the product complex of the gas-phase reaction MoF6 + Si(NH2)3 → MoF5 + SiF(NH2)3, doublet; second reactant: a molecular model of a K centre, which is a threefold Si with an unpaired electron; surface modeled: silicon nitride by r2SCAN-D4//ωB97X-D3(BJ) (remark: not checked against measurements) → H_rel (298 K, separated reactants as zero) -383.9 kJ mol⁻¹
reactant complex of the gas-phase abstraction Ru(cymene)(chd) + OH → Ru(cyclo[C(CH(CH3)2)CHCHC(CH2)CHCH])(chd) + H2O, doublet; chd: 1,3-cyclohexadiene, cymene: p-cymene by PBE0-D3(BJ)//ωB97X-D3(BJ) (remark: not checked against measurements) → H_rel (298 K, separated reactants as zero) -130.2 kJ mol⁻¹
intermediate of the gas-phase oxidative addition Ru(cymene) + H2 → RuH2(cymene), triplet, with both the old and the new bonds; cymene: p-cymene by ωB97M-V//ωB97X-D3(BJ) (ωB97X-V for some structures) (remark: not checked against measurements) → H_rel (298 K, separated reactants as zero) -80.3 kJ mol⁻¹
the reactant complex of the gas-phase protolysis Al(CH3)3 + CH3CH(CH3)OH → Al(CH3CH(CH3)O)(CH3)2 + CH4, singlet by ωB97M-V//ωB97X-D3(BJ) (remark: not checked against measurements) → H_rel (298 K, separated reactants as zero) -86.4 kJ mol⁻¹
product complex of the gas-phase protolysis Co(acac)2 + HCl → Co(acac)Cl + Hacac, quartet; Hacac: acetylacetone (enol), acac: acetylacetonate by PBE0-D3(BJ)//ωB97X-D3(BJ) (remark: not checked against measurements) → H_rel (298 K, separated reactants as zero) -57.3 kJ mol⁻¹
the product complex of the gas-phase ligand exchange TaF5 + AlH3 → TaHF4 + AlH2F, singlet by PBE0-D3(BJ)//ωB97X-D3(BJ) (remark: not checked against measurements) → H_rel (298 K, separated reactants as zero) -130.7 kJ mol⁻¹
reactant-side complex on the gas-phase pathway from CH₃C(O)OH + cyclo[OSiH₂OSiH₂OSiH₂OSiH₂] to CH₃C(O)OSiH₂OSiH₂OSiH₂OSiH₂OH, singlet; second reactant: a molecular model of a siloxane ring of four Si; surface modeled: silica by PW6B95-D3(BJ)//ωB97X-D3(BJ) (remark: not checked against measurements) → H_rel (298 K, separated reactants as zero) -34.9 kJ mol⁻¹
reaction intermediate of Rh(CH₂CHCH₂)₃ + Al(C₂H₅)₃ → Rh(CH₂CHCH₂)₂(C₂H₅) + Al(CH₂CHCH₂)(C₂H₅)₂ (ligand exchange, gas phase), spin singlet, original and newly formed bonds coexisting by PW6B95-D3(BJ)//ωB97X-D3(BJ) (remark: not checked against measurements) → H_rel (298 K, separated reactants as zero) -16.3 kJ mol⁻¹
gas-phase Nb(CH₃)₃Cl₂···BH₃ adduct formed prior to ligand exchange to NbH(CH₃)₃Cl and BH₂Cl, 2S+1 = 1 by PW6B95-D3(BJ)//ωB97X-D3(BJ) (remark: not checked against measurements) → H_rel (298 K, separated reactants as zero) -146.0 kJ mol⁻¹
product complex for the gas-phase protonolysis reaction Co(CH₂CHCH₂)(CO)₃ + HCOOH → Co(HCOO)(CO)₃ + CH₃CHCH₂, 2S+1 = 1 by r2SCAN-D4//ωB97X-D3(BJ) (remark: not checked against measurements) → H_rel (298 K, separated reactants as zero) -25.7 kJ mol⁻¹
exit-channel complex of the gas-phase RuCl₂(CO)₃ + SiH₃ → RuCl(CO)₃ + SiH₃Cl abstraction, S = 1/2 by ωB97M-V//ωB97X-D3(BJ) (remark: not checked against measurements) → H_rel (298 K, separated reactants as zero) -215.4 kJ mol⁻¹
reactant complex of the gas-phase oxidative addition MoCp2 + SiH2Cl2 → Mo(SiH2Cl)Cp2Cl, triplet electronic state by ωB97M-V//ωB97X-D3(BJ) (remark: not checked against measurements) → H_rel (298 K, separated reactants as zero) -15.1 kJ mol⁻¹
reaction intermediate of Rh(CH₂CHCH₂)(CO)₂ + AlCl₃ → RhCl(CO)₂ + Al(CH₂CHCH₂)Cl₂ (ligand exchange, gas phase), spin singlet, original and newly formed bonds coexisting by PW6B95-D3(BJ)//ωB97X-D3(BJ) (remark: not checked against measurements) → H_rel (298 K, separated reactants as zero) -65.4 kJ mol⁻¹
pre-reaction complex of the gas-phase ligand exchange TaF₅ + SiH₃N(CH₃)₂ → Ta(N(CH₃)₂)F₄ + SiH₃F, 2S+1 = 1 by PW6B95-D3(BJ)//ωB97X-D3(BJ) (remark: not checked against measurements) → H_rel (298 K, separated reactants as zero) -117.1 kJ mol⁻¹
post-reactive complex for Co(CH₂CHCH₂)(CO)₃ + SiH₂Cl₂ → CoCl(CO)₃ + SiH₂ClCH₂CHCH₂ (ligand exchange, gas phase), 2S+1 = 1 by ωB97M-V//ωB97X-D3(BJ) (remark: not checked against measurements) → H_rel (298 K, separated reactants as zero) 10.7 kJ mol⁻¹
pre-reactive complex for HfI₄ + SiH(OSiH₃)₃ → Hf(Si(OSiH₃)₃)I3 + HI (gas phase), singlet; second reactant: a molecular model of a hydride; surface modeled: silica by ωB97M-V//ωB97X-D3(BJ) (remark: not checked against measurements) → H_rel (298 K, separated reactants as zero) -42.5 kJ mol⁻¹
product adduct of SiCl₃(CHCH₂CH₃) and Si(OH)(OSiH₃)₃ resulting from the gas-phase reaction between SiCl₃(CH₂CH₂CH₃) and Si(O)(OSiH₃)₃, doublet; second reactant: a molecular model of a non-bridging oxygen, which is an Si-O radical; surface modeled: silica by PW6B95-D3(BJ)//ωB97X-D3(BJ) (remark: not checked against measurements) → H_rel (298 K, separated reactants as zero) -129.6 kJ mol⁻¹
reaction intermediate of InF₃ + BH₃ → InHF₂ + BH₂F (ligand exchange, gas phase), spin singlet, original and newly formed bonds coexisting by r2SCAN-D4//ωB97X-D3(BJ) (remark: not checked against measurements) → H_rel (298 K, separated reactants as zero) -133.9 kJ mol⁻¹
product complex of the gas-phase protolysis Ir(acac)(cod) + HCl → Ir(cod)Cl + Hacac, singlet; Hacac: acetylacetone (enol), acac: acetylacetonate, cod: 1,5-cyclooctadiene by PBE0-D3(BJ)//ωB97X-D3(BJ) (remark: not checked against measurements) → H_rel (298 K, separated reactants as zero) -50.0 kJ mol⁻¹
reaction intermediate of TaI₅ + AlH₃ → TaHI₄ + AlH₂I (ligand exchange, gas phase), spin singlet, original and newly formed bonds coexisting by PBE0-D3(BJ)//ωB97X-D3(BJ) (remark: not checked against measurements) → H_rel (298 K, separated reactants as zero) -141.2 kJ mol⁻¹
the reactant complex of the gas-phase ligand exchange WOCl4 + AlH3 → WH(O)Cl3 + AlH2Cl, singlet by PW6B95-D3(BJ)//ωB97X-D3(BJ) (remark: not checked against measurements) → H_rel (298 K, separated reactants as zero) -99.7 kJ mol⁻¹
intermediate of the gas-phase oxidative addition Ru(chd)(CO)2 + H2 → RuH2(chd)(CO)2, singlet, with both the old and the new bonds; chd: 1,3-cyclohexadiene by PBE0-D3(BJ)//ωB97X-D3(BJ) (remark: not checked against measurements) → H_rel (298 K, separated reactants as zero) -73.3 kJ mol⁻¹
entrance-channel complex of the gas-phase HfCl₄ + SiCl₃ → HfCl₃ + SiCl₄ abstraction, S = 1/2 by PW6B95-D3(BJ)//ωB97X-D3(BJ) (remark: not checked against measurements; strong spin-orbit coupling is left out) → H_rel (298 K, separated reactants as zero) -26.7 kJ mol⁻¹
product complex of the gas-phase protolysis Al(CH3CH(CH3)O)(CH3)2 + HI → Al(CH3)2I + CH3CH(CH3)OH, 2S+1 = 1 by ωB97M-V//ωB97X-D3(BJ) (remark: not checked against measurements) → H_rel (298 K, separated reactants as zero) -119.5 kJ mol⁻¹